DFT results

## pristine (110) facet of Ta, ordered monolayer of the alcohol C12H26O (R-OH → RO* + ½ H2, R = dodecyl)
r2SCAN+rVV10 on rev-vdW-DF2 geometries results
remark: this kind of calculation missed its lab check
packing density with the lowest energy per molecule among 3.72, 4.35 and 5.21: 3.72 molecules/nm²

## clean α-Al2O3(1-102) surface, ordered monolayer of the thiol C6H6S (R-SH → RS* + H*, R = phenyl, H* on a surface anion)
r2SCAN+rVV10 on rev-vdW-DF2 geometries results
remark: this kind of calculation missed its lab check
packing density with the lower energy per molecule (2.74 vs. 4.11): 2.74 molecules/nm²

## hydroxylated rutile SnO2(110), with 4.7 terminal OH and 4.7 bridging OH per nm², ordered monolayer of the aminosilane C22H49NSi (O-H* + R-SiMe2(NMe2) → O-SiMe2R* + HNMe2, R = octadecyl)
optB88-vdW on rev-vdW-DF2 geometries results
remark: this kind of calculation missed its lab check; sensitive to the slab's thickness
packing density with the lower energy per molecule (2.33 vs. 3.11): 2.33 molecules/nm²

## (001) face of bare monoclinic ZrO2, ordered monolayer of the carboxylic acid C7H6O2 (R-COOH → RCOO* + H*, R = phenyl, H* on a surface anion)
BEEF-vdW on rev-vdW-DF2 geometries results
remark: this kind of calculation missed its lab check; at one density or more, includes a rearrangement of the surface
packing density with the lower energy per molecule (2.48 vs. 3.73): 2.48 molecules/nm²

## pristine (111) facet of Al, ordered monolayer of the thiol C7H8S (R-SH → RS* + ½ H2, R = benzyl)
BEEF-vdW on rev-vdW-DF2 geometries results
remark: this kind of calculation missed its lab check
packing density with the lowest energy per molecule among 3.63, 4.15 and 4.84: 3.63 molecules/nm²

## pristine (110) face of RuAl, ordered monolayer of the alkyne C14H26 (R-C≡CH → RCC* + ½ H2, R = dodecyl)
r2SCAN+rVV10 on rev-vdW-DF2 geometries results
remark: this kind of calculation missed its lab check; r2SCAN+rVV10's magnetism here may be an artefact
packing density with the lowest energy per molecule among 3.19, 3.99 and 5.32: 3.99 molecules/nm²

## pristine (10-10) face of AlN, ordered monolayer of the alcohol C12H26O (R-OH → RO* + H*, R = dodecyl, H* on a surface anion)
r2SCAN+rVV10 on rev-vdW-DF2 geometries results
remark: this kind of calculation missed its lab check
packing density with the lowest energy per molecule among 2.59, 3.24 and 4.32: 4.32 molecules/nm²

## pristine (111) facet of Ir, ordered monolayer of the phosphonic acid C11H26NO3P (R-PO(OH)2 → RPO3H* + ½ H2, R = 11-aminoundecyl)
r2SCAN+rVV10 on rev-vdW-DF2 geometries results
remark: this kind of calculation missed its lab check
packing density with the lowest energy per molecule among 3.93, 4.49 and 5.24: 3.93 molecules/nm²